DFT results

Crystal; Symmetry; System; Method; Remark; Result; observed
Y2CoNiB2N2; P-4m2; neutral Ni vacancy, 32-atom cell; PBEsol; -; DOS within ~0.4 eV of EF 0.330 states/eV per atom; -
tetragonal IrNb; P4/mmm; lutetium substitutional on niobium, doped with 6.25% lutetium; HSE06; -; DOS within ~0.4 eV of EF 0.656 states/eV per atom; -
CsCl-type AlPd; -; mercury substitutional on aluminum, on 1 of 16 sublattice sites; AM05; -; DOS within ~0.4 eV of EF 0.329 states/eV per atom; -
MgAg3; C2/m; neutral Mg-on-Ag antisite (site 3 of 3), 32-atom cell; MVS; -; DOS within ~0.4 eV of EF 0.267 states/eV per atom; -
orthorhombic Bi5InLa2; Cmmm; -; PBEsol; -; DOS within ~0.4 eV of EF 0.591 states/eV per atom; -
trigonal Ga2CuZr6; P31m; cadmium substitutional on gallium, on 1 of 12 sublattice sites; r2SCAN; -; DOS within ~0.4 eV of EF 1.055 states/eV per atom; -
orthorhombic IrHfGe; Pnma; -; r²SCAN+D3(BJ)+SOC; -; DOS within ~0.4 eV of EF 0.500 states/eV per atom; -
Sc5AsTe5; C2/m; Lu substituting for Sc (site 3 of 3), 1 in 20; r2SCAN; -; DOS within ~0.4 eV of EF 0.388 states/eV per atom; -
monoclinic AgBa4Ge; C2/c; neutral carbon in an interstitial position, 24-site supercell; AM05; doubtful: the average over energy may be far from the value at the Fermi level itself, and can even change the other way; DOS within ~0.4 eV of EF 0.947 states/eV per atom; -
hexagonal MoTiS4; P-6m2; niobium substitutional on titanium, doped with 25% niobium; rev-vdW-DF2; doubtful: the average over energy may be far from the value at the Fermi level itself, and can even change the other way; DOS within ~0.4 eV of EF 0.331 states/eV per atom; -
tetragonal Ni15PtCo4; P4/mmm; -; LDA; -; "DOS within ~0.4 eV of EF 1.459 states/eV per atom; spin polarization P close to the Fermi level -60.81 %; largest on-site spin moment 1.680 Bohr magnetons"; -
monoclinic SnV2TaS8; P2/m; aluminum substitutional on vanadium (site 2 of 2), on 1 of 4 sublattice sites; rVV10; -; "DOS within ~0.4 eV of EF 0.437 states/eV per atom; spin polarization P close to the Fermi level 59.42 %; total spin moment per cell 3.407 Bohr magnetons; largest on-site spin moment 1.397 Bohr magnetons"; -
Mg4RhCu3; P4/mmm; neutral Cu vacancy (site 1 of 3), 32-atom cell; PBEsol; -; DOS within ~0.4 eV of EF 0.396 states/eV per atom; -
tetragonal NiRuSrSi2; I-4m2; -; HSE12s; -; DOS within ~0.4 eV of EF 0.263 states/eV per atom; -
cubic Al16Rh7Ti6; Fm-3m; -; HSE06; -; DOS within ~0.4 eV of EF 0.418 states/eV per atom; -
hexagonal Ga2Rh3Ca; P6/mmm; -; r²SCAN+D3(BJ)-ATM; -; DOS within ~0.4 eV of EF 0.528 states/eV per atom; -
cubic Rh7Ru; Fm-3m; neutral rhodium vacancy (next to 12 Rh), 32-site supercell; r2SCAN; -; DOS within ~0.4 eV of EF 1.299 states/eV per atom; -
tetragonal Ga3ZnAu4La2; P-4m2; -; r2SCAN; -; DOS within ~0.4 eV of EF 0.543 states/eV per atom; -
tetragonal InRhIrTi; I-4m2; niobium substitutional on titanium, on 1 of 8 sublattice sites; r²SCAN+rVV10; -; DOS within ~0.4 eV of EF 0.343 states/eV per atom; -
ZrUS2Se2; Pmn21; -; rev-vdW-DF2; -; "DOS within ~0.4 eV of EF 1.005 states/eV per atom; spin polarization P close to the Fermi level 88.34 %; largest on-site spin moment 1.927 Bohr magnetons"; -
tetragonal In5Cu; I4/mcm; -; HSEsol; -; DOS within ~0.4 eV of EF 0.334 states/eV per atom; -
triclinic La6GeP2Te3; P-1; -; N12; -; DOS within ~0.4 eV of EF 0.556 states/eV per atom; -
hexagonal ZnCuBa2; P63/mmc; iron substitutional on copper, on 1 of 8 sublattice sites; PBEsol; -; "DOS within ~0.4 eV of EF 0.883 states/eV per atom; largest on-site spin moment 2.295 Bohr magnetons"; -
corundum-type V2O3; R-3c; -; LDA; -; "DOS within ~0.4 eV of EF 0.866 states/eV per atom; spin polarization P close to the Fermi level 41.91 %; largest on-site spin moment 1.042 Bohr magnetons"; ordered moment 1.2 μB (for V)